Calculated properties

| crystal | space group | method | elastic stiffness constant C44 [GPa] | ν_VRH | longitudinal wave velocity of the polycrystalline aggregate [km/s] | transverse elastic wave velocity in the polycrystal [km/s] | Debye characteristic temperature from elastic data [K] |
|---|---|---|---|---|---|---|---|
| tetragonal AgHfTa | P4/nmm, tetragonal | MACE-MPA-0 (machine-learned potential) | 64.55 | 0.345 | 3.651 | 1.775 | 222.2 |